Ti4MoWC4 (Pm) | PBEsol | heat of formation -0.70 eV atom⁻¹
ZnSnBi₂ (I4̄2d, no. 122) | HSE06 (remark: doubtful: it includes the strain energy of another functional's geometry) | heat of formation 0.03 eV atom⁻¹
Sr₄MgZnAl₂In₄ (P1, no. 1) | r2SCAN+D3(BJ) | heat of formation -0.44 eV atom⁻¹
BeZn₃S₄ (P4̄3m, no. 215) | WC (remark: doubtful: it includes the strain energy of another functional's geometry) | heat of formation -0.88 eV atom⁻¹
Sc3Au2Pt (P4/mmm) | PBEsol | heat of formation -0.96 eV atom⁻¹
BaSr₃Te₄ (Pm3̄m, no. 221) | MACE-MPA-0 (machine-learned potential) | heat of formation -1.76 eV atom⁻¹
NbAlN2 (I41/amd) | r2SCAN+rVV10 | heat of formation -1.19 eV atom⁻¹
Cs₂SF₄Cl₂ (I4/m, no. 87) | r2SCAN | heat of formation -1.89 eV atom⁻¹
Ba₂SnPb₃O₆ (P1, no. 1) | LAK (remark: doubtful: it includes the strain energy of another functional's geometry) | heat of formation -1.97 eV atom⁻¹
NbMnFeSn (F-43m) | PET-OMat-S (machine-learned potential) | heat of formation -0.06 eV atom⁻¹
SrTl₂Sb₂ (R3̄m, no. 166) | OFR2 (remark: doubtful: it includes the strain energy of another functional's geometry) | heat of formation -0.37 eV atom⁻¹
Ta₂Zr₂VN₅ (P6̄m2, no. 187) | r2SCAN | heat of formation -1.33 eV atom⁻¹
Sr₃Ga₂As₄ (C2/m, no. 12) | PBEsol | heat of formation -0.83 eV atom⁻¹
MgLa₂SiO₆ (R3̄, no. 148) | SevenNet-l3i5 (machine-learned potential) | heat of formation -3.13 eV atom⁻¹
Sc6Sn2O (Fm-3m) | PBEsol | heat of formation -1.12 eV atom⁻¹
Ba₃GaO₅ (I4/mcm, no. 140) | MACE-MPA-0 (machine-learned potential) | heat of formation -2.41 eV atom⁻¹
Pb₃SeTe₂ (C2/c, no. 15) | PET-OMat-S (machine-learned potential) | heat of formation -0.46 eV atom⁻¹
B3AlAsSb3 (P3m1) | r2SCAN | heat of formation 0.31 eV atom⁻¹
TaNb₂Mo₅ (I4/mmm, no. 139) | r2SCAN+SOC | heat of formation -0.13 eV atom⁻¹
LaIr (P6₃/mmc, no. 194) | MS-PBEl | heat of formation -0.62 eV atom⁻¹
Al₂P (P3̄m1, no. 164) | HSE06 | heat of formation 0.13 eV atom⁻¹
Mg₂SiGeBi₄ (I4̄, no. 82) | r2SCAN+rVV10 | heat of formation 0.10 eV atom⁻¹
ZrNiCuAl (P6̄m2, no. 187) | PBEsol | heat of formation -0.51 eV atom⁻¹
MgZn₅S₂Se₄ (Cm, no. 8) | PBEsol | heat of formation -0.81 eV atom⁻¹
Ge₅Se₆ (C2/m, no. 12) | HSE06 | heat of formation -0.13 eV atom⁻¹
Zr₂AuAl₂ (P4/mbm, no. 127) | r2SCAN | heat of formation -0.65 eV atom⁻¹
RuRh₂Pt (I4̄m2, no. 119) | SevenNet-l3i5 (machine-learned potential) | heat of formation -0.01 eV atom⁻¹
HfTiNi₆ (Cmmm, no. 65) | SOGGA | heat of formation -0.44 eV atom⁻¹
MgZrRuRh (F4̄3m, no. 216) | HSE06 | heat of formation -0.74 eV atom⁻¹
Sc₂TiPtN (P4/mmm, no. 123) | HSE06 (remark: doubtful: it includes the strain energy of another functional's geometry) | heat of formation -1.37 eV atom⁻¹
InGa₃N₃As (Cm, no. 8) | SevenNet-l3i5 (machine-learned potential) | heat of formation -0.03 eV atom⁻¹
Ca₂Zn₄B₄ON (Cmmm, no. 65) | PBEsol | heat of formation -0.48 eV atom⁻¹